Simulation summary

With DFT-r2SCAN, we obtain for NbRh3 (space group No. 221) ((111)-plane biaxial strain: -3%) a N(E) within ~0.2 eV of EF of 0.503 states/eV per atom, a mean magnitude of the group velocity on the Fermi surface of 5.736 10⁵ m/s and an average in-plane stress (tensile positive) of -21.38 GPa. Calculations on LiYS2 (space group R-3m) with PBEsol on HSE06 bands with spin–orbit coupling yield a direction-averaged μe at 300 K of 60.22 cm² V⁻¹ s⁻¹, an in-plane (basal) electron mobility at 300 K of 63.71 cm² V⁻¹ s⁻¹ and a c-axis electron mobility at 300 K of 53.25 cm² V⁻¹ s⁻¹. Calculations on Ca2HgZn3O6 (space group No. 156) with DFT (LDA) yield an average volume per atom of 14 Å^3/atom. Calculations on NbVN (space group No. 157) with DFT-HSE06 yield a N(E) within ~0.2 eV of EF of 0.316 states/eV per atom. With r2SCAN+D3(BJ), we obtain for Na2HfWO6 (space group No. 148) an average volume per atom of 12 Å^3/atom. Calculations on Ge3SnC4 (space group No. 6) with DFT-PBEsol yield an average volume per atom of 14 Å^3/atom. With r2SCAN+D3(BJ), we obtain for Ca6SnO8 (space group No. 225) (under an applied pressure of 1.5 GPa) an average volume per atom of 14 Å^3/atom. With SevenNet-l3i5 (machine-learned potential), we obtain for dolomite-type SrMgC2O6 ((0001)-plane biaxial strain: +1%) an average volume per atom of 12 Å^3/atom.